Calculated properties

At the DD-RSH-CAM level, a sulfur dopant on an oxygen site in B-ditantalum pentoxide (4e Wyckoff site, 2 Ta neighbours, mean distance 1.91 Å) (remark: this charge state isn't settled) shows a distance from the S atom to its nearest neighbour, Ta (charge -2) of 2.32 Å and a displacement of the S atom from the lattice site (charge -2) of 0.73 Å.